Calculated properties

- GaNi2Mg3La3 in P-62m, (20-21) slab, no spin: GGA-PBEsol surface formation energy 1.0 J m-2
- Na2Se2 in P63/mmc, (10-10) slab: r2SCAN+rVV10 surface formation energy 0.4 J m-2